Simulation summary

## PdCu₄Al₂ (space group No. 166)
GGA-PBEsol results
E_form: -0.33 eV/atom